DFT results

Q: What does r2SCAN+rVV10 give for In₂RbCsCl₄ (space group P2/m, #10)?
A: The electric field gradient V_zz at Cs is 1.92 ×10²¹ V/m², the Cs-site field-gradient asymmetry parameter is 0.98, the magnitude of the Cs quadrupole coupling constant is 0.159 MHz, the maximum cesium nuclear quadrupole resonance (NQR) frequency is 0.031 MHz, the electric field gradient V_zz at Rb is -1.16 ×10²¹ V/m² and the Rb-site field-gradient asymmetry parameter is 0.71.

Task: estimate the r2SCAN meta-GGA result for In₃Zr₅Se (space group P6₃/mcm, #193).
Answer: electric field gradient V_zz at In 7.71 ×10²¹ V/m², In-site field-gradient asymmetry parameter 0.40, magnitude of the In quadrupole coupling constant 144 MHz, maximum indium nuclear quadrupole resonance (NQR) frequency 23.7 MHz, electric field gradient V_zz at Se -7.44 ×10²¹ V/m² and Se-site field-gradient asymmetry parameter 0.00